Simulation summary

* tetragonal CuO (P4/nmm, #129): vdW-DF-C09 (remark: doubtful: it relaxed to a cell whose proportions differ from the given one's by over 8%) electronic DOS in a window of about ±0.4 eV centered on the Fermi energy 0.521 states/eV per atom
* ScSe (P-3m1), +2% biaxial strain in the (0001) plane: LDA electronic DOS in a window of about ±0.4 eV centered on the Fermi energy 0.474 states/eV per atom